Computed values

Task: estimate the HISS result for an O vacancy with added N near the interface of SiO2 on the (001) surface of Si (model 3) (Si side of interface 1, d = 0.3 Å) (remark: one site in one model; includes a wider rearrangement of the stack; its depth differs with its charge; not checked against measurements).
Answer: passivation energy E_pass vs. molecular N2 (E_F = E_v + E_g/2 of Si, exothermic if negative) -1.04 eV and energy of the passivation reaction consuming NH3 and liberating 3/2 H2, for a Fermi level in the middle of the Si gap (negative values exothermic) 0.18 eV

Q: What does r2SCAN give for an O vacancy with added N near the interface of GeO2 on Ge(001) (0.4 Å into the amorphous GeO2 from interface 1) (remark: one site in one model; not checked against measurements)?
A: The passivation energy E_pass vs. molecular N2 (E_F = E_v + E_g/2 of Ge, exothermic if negative) is 0.39 eV and the energy of the passivation reaction consuming NH3 and liberating 3/2 H2, for a Fermi level in the middle of the Ge gap (negative values exothermic) is 1.38 eV.

Task: estimate the r2SCAN+rVV10 result for an S vacancy with added N near the interface of amorphous SiO2 on monolayer MoS2 (within 1L MoS2, 1.5 Å away from interface no. 1) (remark: one site in one model; not checked against measurements).
Answer: reaction energy for passivation exchanging atoms with gas-phase N2, Fermi level at mid-gap of monolayer MoS2, exothermic negative -1.31 eV and passivation reaction energy (negative if exothermic) from NH3, releasing 3/2 H2 (Fermi level at mid-gap of monolayer MoS2) -0.32 eV